Computed values

hydroxylated m-HfO₂(-111) with terminal and bridging OH coverages of 2.3 and 2.3 nm⁻², surface Hf atom (bonded to 6 O, and to O of the adsorbate; 1.6 Å below the adsorbate-free surface's top heavy atom) beside the adsorbed product of the step O-Hf(MeCp)2(OMe)* + H2O → O-Hf(MeCp)2(OH)* + MeOH (earlier: Hf(MeCp)2Me(OMe) binds at O-H and loses Me as CH4), at a coverage of 0.76/nm² by r²SCAN ΔSCF on r²SCAN+rVV10 geometries (remark: its lab check passed, but had no case like this; the product may have lower forms; less sure for a transition metal in a compound) => Hf 4f7/2 binding energy shift relative to the substrate peak 0.15 eV, Hf 4f7/2 initial-state shift vs. the substrate line 0.06 eV, final-state contribution to the Hf 4f7/2 core-level shift relative to the substrate peak 0.09 eV